Simulation summary

Task: estimate the ωB97M-V/C-PCM//B3LYP-D4 result for the scission of the Si–Si bond in the Si native oxide model cluster SiH(OSiH3)(SiH3)-SiH3 by aqueous OH⁻ (3 further explicit waters, etchant at 1 mol/L, associative path) (remark: this method missed its lab check; rough, as its top isn't a saddle).
Answer: activation free energy at 25 °C (largest rise from the reactants or any earlier minimum) 39.7 kJ/mol and log10 of the pseudo-first-order Eyring rate constant per bond in s⁻¹ at 25 °C and 1 mol/L etchant 5.8

Task: estimate the r2SCAN-D4/SMD//B3LYP-D4 result for the aqueous cleavage of the Si-N bond of Si(OH)F2-NHSiH3 (a cluster model of silicon nitride) by H3PO4 (3 further explicit waters, etchant at 1 mol/L, associative path) (remark: this method missed its lab check; ωB97M-V's Si-N barriers are far below those from measured etch rates).
Answer: activation free energy at 25 °C (largest rise from the reactants or any earlier minimum) 24.1 kJ/mol and log10 of the pseudo-first-order Eyring rate constant per bond in s⁻¹ at 25 °C and 1 mol/L etchant 8.6

Task: estimate the r2SCAN-D4/SMD//B3LYP-D4 result for aqueous Ge-Si scission with F⁻ as the etching species (GeHF2-SiH3 cluster for SiGe) (3 further explicit waters, etchant at 1 mol/L, associative path) (remark: this method missed its lab check; B3LYP-D4 and ωB97M-V disagree, so the saddle may be misplaced; ωB97M-V's barriers for Ge and SiGe are far above those from measured etch rates).
Answer: activation free energy at 25 °C (largest rise from the reactants or any earlier minimum) 136.2 kJ/mol and log10 of the pseudo-first-order Eyring rate constant per bond in s⁻¹ at 25 °C and 1 mol/L etchant -11.1

Q: What does PBE0-D3(BJ)/SMD//B3LYP-D4 give for the aqueous cleavage of the Si-C bond of Si(OH)3-CH2SiH3 (a cluster model of SiC or SiCO) by HF2⁻ (no further explicit waters, etchant at 1 mol/L, associative path) (remark: this method missed its lab check; B3LYP-D4 and ωB97M-V disagree, so the saddle may be misplaced; with so few waters the separated reactants lie too high, so the etchant seems too reactive)?
A: The activation free energy at 25 °C (largest rise from the reactants or any earlier minimum) is 124.5 kJ/mol and the log10 of the pseudo-first-order Eyring rate constant per bond in s⁻¹ at 25 °C and 1 mol/L etchant is -9.0.

Q: What does ωB97M-V/C-PCM//B3LYP-D4 give for the reaction Si(OH)3-SiH2OH + F⁻ (Si-Si cleavage, aqueous, Si cluster model) (3 further explicit waters, etchant at 1 mol/L, associative path) (remark: this method missed its lab check; a lower path may exist)?
A: The activation free energy at 25 °C (largest rise from the reactants or any earlier minimum) is 44.9 kJ/mol and the log10 of the pseudo-first-order Eyring rate constant per bond in s⁻¹ at 25 °C and 1 mol/L etchant is 4.9.

Task: estimate the DLPNO-CCSD(T)/CBS//B3LYP-D4 plus ωB97M-V/SMD solvation result for the reaction Si(SiH3)3-SiH3 + F⁻ (Si-Si cleavage, aqueous, Si cluster model) (3 further explicit waters, etchant at 1 mol/L, direct path with no adduct) (remark: this method missed its lab check).
Answer: activation free energy at 25 °C (largest rise from the reactants or any earlier minimum) 143.3 kJ/mol and log10 of the pseudo-first-order Eyring rate constant per bond in s⁻¹ at 25 °C and 1 mol/L etchant -12.3

Task: estimate the PBE0-D3(BJ)/SMD//B3LYP-D4 result for the aqueous cleavage of the Si-O bond of SiH2(OH)-OSiH3 (a cluster model of hydrogen silsesquioxane) by acid hydrolysis with H3O⁺ (3 further explicit waters, etchant at 1 mol/L, associative path) (remark: this method missed its lab check; probably too high, as the hydronium must stay beside the bond).
Answer: activation free energy at 25 °C (largest rise from the reactants or any earlier minimum) 77.6 kJ/mol and log10 of the pseudo-first-order Eyring rate constant per bond in s⁻¹ at 25 °C and 1 mol/L etchant -0.8

Q: What does ωB97M-V/SMD//B3LYP-D4 give for Ge-H cleavage in GeH(GeH3)2-H by F⁻ (Ge cluster model, aqueous) (3 further explicit waters, etchant at 1 mol/L, direct path with no adduct) (remark: this method missed its lab check; ωB97M-V's barriers for Ge and SiGe are far above those from measured etch rates)?
A: The activation free energy at 25 °C (largest rise from the reactants or any earlier minimum) is 175.8 kJ/mol, the log10 of the pseudo-first-order Eyring rate constant per bond in s⁻¹ at 25 °C and 1 mol/L etchant is -18.0 and the Eyring log(k2/M⁻¹ s⁻¹) per bond at 25 °C and infinite dilution is -18.0.

Q: What does r2SCAN-D4/SMD//B3LYP-D4 give for the oxidation of the Si–Ge linkage in the SiGe model compound SiF3–GeH3 with AcOOH in H2O (3 further explicit waters, etchant at 1 mol/L, multistep oxidation) (remark: this method missed its lab check; ωB97M-V's barriers for Ge and SiGe are far above those from measured etch rates)?
A: The activation free energy at 25 °C (largest rise from the reactants or any earlier minimum) is 26.6 kJ/mol and the log10 of the pseudo-first-order Eyring rate constant per bond in s⁻¹ at 25 °C and 1 mol/L etchant is 8.1.

Q: What does r2SCAN-D4/SMD//B3LYP-D4 give for Si–H bond cleavage in Si(OH)F2-H by OH⁻ in aqueous solution (3 further explicit waters, etchant at 1 mol/L, an alternative to the lowest path found, associative path) (remark: this method missed its lab check)?
A: The activation free energy at 25 °C (largest rise from the reactants or any earlier minimum) is 65.3 kJ/mol.

Q: What does ωB97M-V/SMD//B3LYP-D4 give for Si-Cl cleavage in Si(SiH3)3-Cl by F⁻ (halogen-etched Si cluster model, aqueous) (4 further explicit waters, etchant at 1 mol/L, associative path) (remark: this method missed its lab check; rough, as its top isn't a saddle)?
A: The activation free energy at 25 °C (largest rise from the reactants or any earlier minimum) is 44.7 kJ/mol and the log10 of the pseudo-first-order Eyring rate constant per bond in s⁻¹ at 25 °C and 1 mol/L etchant is 5.0.

Task: estimate the PBE0-D3(BJ)/SMD//B3LYP-D4 result for the aqueous cleavage of the In-O bond of In(OH)2(H2O)-OSi(OH)3 (a cluster model of a silicate of In) by OH⁻ (3 further explicit waters, etchant at 1 mol/L, hydrolysis) (remark: this method missed its lab check; the metal has fewer neighbors than in many solids, so may react far more easily than its film; the metal may hold too few waters; ωB97M-V's barriers on metals are below measured ones; forms with a further bridge, which can be much lower, were left out).
Answer: activation free energy at 25 °C (largest rise from the reactants or any earlier minimum) 19.1 kJ/mol and log10 of the pseudo-first-order Eyring rate constant per bond in s⁻¹ at 25 °C and 1 mol/L etchant 9.5

Task: estimate the PBE0-D3(BJ)/SMD//B3LYP-D4 result for the aqueous cleavage of the Si-O bond of Si(CH3)(OH)2-OSiH3 (a cluster model of a low-k organosilicate) by HF with acetic acid (3 further explicit waters, etchant at 1 mol/L, its parts already together, an alternative to the lowest path found, associative path) (remark: this method missed its lab check).
Answer: activation free energy at 25 °C (largest rise from the reactants or any earlier minimum) 59.0 kJ/mol

Task: estimate the LC-ωPBE-D3(BJ)/SMD//B3LYP-D4 result for OH⁻ attack on a Si(NH2)3-NHCH3 cluster representing SiCN with Si–N bond rupture in aqueous medium (3 further explicit waters, etchant at 1 mol/L, associative path) (remark: this method missed its lab check; ωB97M-V's Si-N barriers are far below those from measured etch rates).
Answer: activation free energy at 25 °C (largest rise from the reactants or any earlier minimum) 82.6 kJ/mol and log10 of the pseudo-first-order Eyring rate constant per bond in s⁻¹ at 25 °C and 1 mol/L etchant -1.7

Q: What does PBE0-D3(BJ)/SMD//B3LYP-D4 give for water attack on cluster-modeled SiO2 (SiF3-OSiH3) with Si-O bond rupture in aqueous solution (3 further explicit waters, in pure water, associative path) (remark: this method missed its lab check)?
A: The activation free energy at 25 °C (largest rise from the reactants or any earlier minimum) is 31.8 kJ/mol and the common logarithm of the transition-state theory (TST) rate per bond per second in pure water at 25 °C is 7.2.

Task: estimate the r2SCAN-D4/SMD//B3LYP-D4 result for the aqueous cleavage of the Si-O bond of Si-OH at a corner of the cube Si8O12, whose other corners bear H (a cluster model of SiO2) by HF2⁻ (3 further explicit waters, etchant at 1 mol/L, associative path) (remark: this method missed its lab check).
Answer: activation free energy at 25 °C (largest rise from the reactants or any earlier minimum) 52.9 kJ/mol and log10 of the pseudo-first-order Eyring rate constant per bond in s⁻¹ at 25 °C and 1 mol/L etchant 3.5